r²SCAN predicts that Ba₂LuWO₆ (Fm-3m) has an electronic DOS in a window of about ±0.4 eV centered on the Fermi energy of 0.318 states/eV per atom. PBEsol gives MnFePtNi (Imm2) a lattice parameter along the a axis of 3.615 Å, a b of 3.663 Å and a lattice constant c of 7.294 Å. vdW-DF gives Al at the B position in AlB2-type niobium diboride (P6/mmm) (12.5% Al) an electronic DOS in a window of about ±0.4 eV centered on the Fermi energy of 0.372 states/eV per atom. LDA predicts that Sc₃Cu (Immm) has a theoretical E_g of 0.0 eV.